Calculations on MnSn₃Br₆Cl₂ [C2/m, monoclinic] with r2SCAN+U+rVV10 shifted to the HSE06 gap yield a n∞ of 2.25, an optical dielectric constant of 5.05, a n(589 nm) of 2.41, a birefringence Δn at long wavelengths of 0.118, a birefringence at a wavelength of 589 nm of 0.156 and an Abbe value of 9.1.
With r2SCAN+U shifted to the HSE06 gap, we obtain for FeV(PO₄)₂(OH)₂ [P-1, triclinic] a n∞ of 2.14, an optical dielectric constant of 4.56, a n(589 nm) of 2.33, a birefringence Δn at long wavelengths of 0.245, a birefringence at a wavelength of 589 nm of 0.372 and an Abbe value of 6.0.